## MnGe4Se5, thin (100)-oriented layer, roughly 9 angstroms thick
HSE06 results
theoretical band gap: 1.31 eV

## cubic RaPo (space group Fm-3m)
r²SCAN results
theoretical minimum direct energy gap: 2.073 eV

## SrPb2Te2Se (space group C2)
HSE06 results
harmonic mean of the directional hole effective masses: 0.246 mₑ
ΔH_mix relative to SrPb2Te3 (Immm) and SrPb2Se3 (Immm): 15.12 meV atom⁻¹

## tetragonal NbPd5Zn (space group P4/mmm), Li_Zn defect, 1 out of 4
r²SCAN results
substitutional energy: 0.80 eV

## rhombohedral Ti2Mo3 (11-20) (space group R-3m), thickness t = 6.6 Å
PET-OMat-S (machine-learned potential) results
surface energy σ: 2.26 J/m2

## monoclinic Ba2CN2Br2 (010) (space group C2/m), thickness t = 6.9 Å
HSE06 results
VBM depth below vacuum: 5.19 eV

## monoclinic In8P3Sb5 (space group Cm)
r²SCAN results
average volume per atom: 31.5 Å^3/atom

## trigonal Hf3Nb2Mo3C4 (space group P3m1), Ta_Nb defect (next to 3 Hf, 3 Mo and 6 Nb), with 16.7% tantalum
PBEsol results
density of states within about 0.4 eV of the Fermi energy: 0.693 states/eV per atom